Calculated properties

amorphous Al2O3 with 7.2 OH per nm², reaction C3H9OSi* + H* → C3H10OSi at a full inhibitor layer of (dimethylamino)trimethylsilane (bound by SiMe3(NMe2) + H* → SiC3H9* + C2H7N; 2.7 per nm²), 1.11 nm² cell | transition-state theory on ωB97M-V//r²SCAN+rVV10 (remark: r2SCAN+rVV10 missed its lab check on layers' densities and losses; one patch of a glass that a learned potential made; the slab has a lower form) | Arrhenius activation energy of the forward reaction at 250 °C: 0.52 eV | log10 of the first-order rate constant of the forward reaction in s⁻¹ at 250 °C: 7.9 | log10 of the backward rate constant (s⁻¹) at 250 °C: 12.0 | Ea,des of the gaseous product at 250 °C (Arrhenius): 1.16 eV | log10 k_des (k_des in s⁻¹) for the gaseous product at 250 °C: 7.9